Simulation summary

compound & symmetry & case & functional & result \\
\hline
Cr$_3$Rh & Pm-3m, cubic & - & GGA-PBEsol & wavenumber of the lowest-lying optical phonon at the Brillouin zone centre (negative if imaginary) 156.7 cm-1 \\
fluorite-type PtAl2 & Fm-3m & +3.38% shear strain between [001] and [110] & r²SCAN & wavenumber of the lowest-lying optical phonon at the Brillouin zone centre (negative if imaginary) 232.3 cm-1 \\
Mg$_3$Zn$_3$SeTe$_5$ & P3m1, trigonal & - & r²SCAN & wavenumber of the lowest-lying optical phonon at the Brillouin zone centre (negative if imaginary) 22.99 cm-1; average lattice thermal conductivity at 300 K 4.412 W/(m K); κ$_{ph}$(300 K) perpendicular to the c axis 4.847 W/(m K); average κ$_L$ at 300 K (isotopically pure) 4.521 W/(m K) \\
LaPtGe$_3$ & I4mm, tetragonal & - & PET-OMat-S (machine-learned potential) & wavenumber of the lowest-lying optical phonon at the Brillouin zone centre (negative if imaginary) 70.56 cm-1 \\